DFT-HSE06 gives the Hf–H complex (Hf_{Al}–Hᵢ) in θ-Al₂O₃ (C2/m, #12) (charge -1, spin 1/2, on the Al site with 6 O at a mean 1.93 Å, about Cs symmetry, nucleus: Al with 4 O at 1.77 to 1.86 Å, 2.88 Å from the atom with the most spin) (remark: the isotropic part lacks core polarization) a smallest-magnitude principal value of the ²⁷Al hyperfine tensor of 177 MHz, a ²⁷Al principal hyperfine constant A_ii (middle in magnitude) of 181 MHz and a principal ²⁷Al hyperfine coupling of largest magnitude of 229 MHz. DFT-HSE06 predicts that the Ge–Mg complex (Ge_{Al}–Mg_{Al}) in w-AlN (charge -1, spin 1/2, about C1 symmetry, nucleus: Al with 4 N at 1.83 to 1.91 Å, 3.21 Å from the atom with the most spin) (remark: this charge is never the stable one; rough, as it's sensitive to the k-mesh; the isotropic part lacks core polarization) has a smallest-magnitude principal value of the ²⁷Al hyperfine tensor of 11.0 MHz, a ²⁷Al principal hyperfine constant A_ii (middle in magnitude) of 11.5 MHz and a principal ²⁷Al hyperfine coupling of largest magnitude of 15.5 MHz.